Computed values

Compound	Space group	System	Theory	Remark	Result
ZnMgSi2As4	I-4, No. 82	-	DFT-r2SCAN	-	hole effective mass including the polaron correction 0.34 mₑ
BaSm2PtO5	P4/mbm	Ba on Pt's site, in the growth that favours it most	r²SCAN with HSE06 band edges	-	formation energy with the Fermi level at midgap 3.12 eV
Fe6AlSi	P4/mmm	-	DFT-r2SCAN	-	real dielectric function ε1(633 nm) 0.61
KCeCoSe3	Cmcm	-	r²SCAN+rVV10	-	average Bader volume per K atom 21.5 Å^3; average Bader volume per Ce atom 20.0 Å^3; average Bader volume per Co atom 14.5 Å^3; average Bader volume per Se atom 36.2 Å^3
Pd2FeSc3	P4/mmm, No. 123	-	DFT-r2SCAN	-	stiffness coefficient c11 135 GPa; stiffness coefficient c12 97.1 GPa; stiffness coefficient c33 150 GPa
Mn2Si	I4/mmm	-	r²SCAN+SOC	-	magnetocrystalline anisotropy coefficient 0.89 MJ/m³; MAE 0.10 meV per magnetic atom
Al4IrNi2Co	R-3m, No. 166	Mössbauer hyperfine parameters of 193Ir	DFT-r2SCAN	-	Mössbauer quadrupole splitting of iridium 0.23 mm/s; Vzz(Ir) 1.49 ×10²¹ V/m²; ηQ(Ir) 0.00
NpRb4O6	R-3c, No. 167	-	DFT-r2SCAN	-	calculated band gap 0.4 eV
Cd3O2S	Cc, No. 9	Mn_Cd defect, on the 4a site, fractional coordinates 0.06, 0.23, 0.51	r²SCAN with HSE06 band edges	-	zero-phonon line energy E_ZPL for capture of an electron by the defect with charge +2 0.59 eV
TbBr	R-3m	-	r²SCAN+rVV10	-	Tb 5d PDOS per atom integrated over occupied states 2.0; occupied Tb 5d band center relative to the valence band maximum -1.92 eV; Br 4p PDOS per atom integrated over occupied states 5.3; occupied Br 4p band center relative to the valence band maximum -4.55 eV
NiEu2BaO5	Immm, No. 71	-	r²SCAN+U	-	Ni NQCC (absolute value) 28.3 MHz; highest-frequency Ni NQR line 14.2 MHz
Ca5Si2O11C	P21/c, No. 14	V_O defect, 4e site (0.03, 0.15, 0.62)	r²SCAN with HSE06 band edges	further charges may be stable	ZPL energy for hole capture by the +1 charge state 3.27 eV
Sc0.9Mg0.1O1.24N0.14/GaP interface	-	-	DFT-r2SCAN	a learned potential made the glass; this method failed its lab check	dielectric layer mass density 3.594 g/cc; electronic dielectric constant of the gate insulator 4.354
GaCuTe2	R3m, No. 160	-	r²SCAN+rVV10	-	rms atomic displacement of copper per Cartesian direction at 0 K 0.052 Å; rms atomic displacement of gallium per Cartesian direction at 0 K 0.047 Å; rms atomic displacement of tellurium per Cartesian direction at 0 K 0.040 Å
Sr5Bi2As	Pnma	-	r²SCAN+rVV10	-	Bi 6s PDOS per atom integrated over occupied states 1.8; occupied Bi 6s band center relative to the valence band maximum -10.36 eV; Bi 6p PDOS per atom integrated over occupied states 4.9; occupied Bi 6p band center relative to the valence band maximum -1.80 eV; As 4s PDOS per atom integrated over occupied states 1.8; occupied As 4s band center relative to the valence band maximum -10.22 eV
Zr2La2O7 pyrochlore	-	Co_Zr defect, in the growth limit that most favours this defect	r²SCAN with HSE06 band edges	further charges may be stable	formation energy E_f of the defect with charge +3 for a Fermi level at the top of the valence band -1.67 eV; formation energy E_f of the defect with charge +2 for a Fermi level at the top of the valence band -0.79 eV; formation energy E_f of the defect with charge +1 for a Fermi level at the top of the valence band 0.18 eV
Sc3Ru on amorphous SiO2	-	-	DFT-r2SCAN	a learned potential made the glass; the effective work function missed its lab check	rigid work of separation 3.282 J m⁻²
Co8LaCa3P8	P4/mmm, No. 123	-	r²SCAN+SOC	-	La orbital magnetic moment (spin quantization axis along c) -0.006 Bohr magnetons; lanthanum orbital moment m_orb for S ∥ a 0.003 Bohr magnetons
PdCuRbSe5	P21/m, No. 11	-	r²SCAN+SOC	The undoped crystal's own electrons and holes change the coefficient by 10 μV/K or more up to 10¹⁸ per cm³ at 900 K, and the second set's often at heavier doping and lower temperature too. Those values hang on the gap, and on giving electrons and holes the same relaxation time. r2SCAN usually makes a gap too narrow	thermoelectric power of the undoped crystal at 600 K with density-of-states scattering -463 μV/K
SnCdCuAgSe4	I-4, No. 82	Li_Cd defect	DFT-HSE06	-	trap level Et − Ev (-/0) 0.03 eV; trap depth Ec − Et (-/0) 0.58 eV
Al2AuNiLa	P4/nmm, No. 129	-	DFT-r2SCAN	-	Vzz(Au) 5.21 ×10²¹ V/m²; ηQ(Au) 0.00; Au NQCC (absolute value) 69.0 MHz; highest-frequency Au NQR line 34.5 MHz
β-Ga2O3(-201) covered by TaN	-	-	DFT-r2SCAN	-	interfacial energy -1.31 J m⁻²
Ti2SrO5	C2, No. 5	-	DFT-r2SCAN	-	rms atomic displacement of strontium per Cartesian direction at 298 K 0.105 Å; rms atomic displacement of titanium per Cartesian direction at 298 K 0.068 Å; rms atomic displacement of oxygen per Cartesian direction at 298 K 0.092 Å
amorphous Fe0.82P0.13Zr0.05	-	-	DFT-r2SCAN	a learned potential made the glass; the density missed its lab check	tensile modulus 131.146 GPa; mean coordination by solid-angle shells 12.454; mean bond length by solid-angle shells 2.611 Å
Nb4AuAl	Cmmm	-	DFT-r2SCAN	-	Vzz(Au) 27.1 ×10²¹ V/m²; ηQ(Au) 0.63; Au NQCC (absolute value) 359 MHz; highest-frequency Au NQR line 191 MHz
LiBa3Ir2O9	P63/mmc	-	DFT-r2SCAN	-	Ir NQCC (absolute value) 275 MHz; highest-frequency Ir NQR line 139 MHz
TeSe5	C2, No. 5	-	HSE06+SOC	-	intrinsic thermopower along the most conductive direction at 600 K -78 μV/K; Seebeck coefficient α without doping (second most conductive axis, T = 600 K) -192 μV/K; Seebeck coefficient α without doping (second most conductive axis, T = 900 K) -17 μV/K; S (undoped, third-best conducting axis, 600 K) -194 μV/K; S (undoped, third-best conducting axis, 900 K) -38 μV/K
CsCl-type AuEr	-	-	HSE06, corrected for spin-orbit coupling	-	ΔHf -0.9 eV atom⁻¹
CaLaO4B	Pnma, No. 62	at 300 kelvin	DFT-r2SCAN	-	phonon thermal conductivity 1.9 W/m·K; κ_lat without phonon-isotope scattering 1.9 W/m·K; phonon thermal conductivity κph in grains of size 100 nm 1.5 W/m·K; thermal diffusivity due to phonons 0.90 mm²/s
Zn6Au3Sr2	P-62m, No. 189	Mössbauer hyperfine parameters of 197Au	DFT-r2SCAN	-	Mössbauer quadrupole splitting of gold -2.40 mm/s; Vzz(Au) -19.9 ×10²¹ V/m²; ηQ(Au) 0.93
GaSb(110) covered by EuSi2	-	-	DFT-r2SCAN	-	interfacial energy 0.08 J m⁻²
Ag2RbSbS4	P3221, No. 154	lattice parameters and atomic positions from r2SCAN+rVV10	G₀W₀@HSE06	-	calculated band gap 2.4 eV